First-principles data

Q: What does r²SCAN+rVV10 give for ordered RbMgBr0.5Cl2.5 in P4/mmm?
A: The E_f is -2.21 eV/atom.

Task: estimate the r²SCAN result for Zr19TiSnSb12N3 in Cm.
Answer: E_f -0.95 eV/atom

Task: estimate the r²SCAN+D4 result for LiB26N26 in P-1.
Answer: E_f -1.35 eV/atom

Measurements on Th3P4 (I-43d) find a formation enthalpy of -273 kcal/mol, or -1.691 eV/atom (single crystal, 298 K).
Q: What does r²SCAN give for Th3P4 in I-43d?
A: The E_f is -1.63 eV/atom.

Q: What does r²SCAN+rVV10 give for LiCrTe2 in R-3m?
A: The E_f is -0.71 eV/atom.

Q: What does r²SCAN give for SnCa4Se2S3 in R-3m?
A: The E_f is -1.99 eV/atom.

Q: What does r²SCAN give for SnMgK2 in P2_1/m?
A: The E_f is -0.25 eV/atom.

Task: estimate the r²SCAN result for MoW12Ta3N24 in P6_3/mcm.
Answer: E_f -0.70 eV/atom

Task: estimate the r²SCAN result for Hg2CaO2 in R-3m.
Answer: E_f -1.50 eV/atom

Q: What does r²SCAN give for AuPt5 in Pmmn?
A: The E_f is 0.02 eV/atom.

Task: estimate the r²SCAN result for Pd16Li21H21 in I4/mmm.
Answer: E_f -0.43 eV/atom

Q: What does r²SCAN give for Ga2Fe6N in Fm-3m?
A: The E_f is -0.07 eV/atom.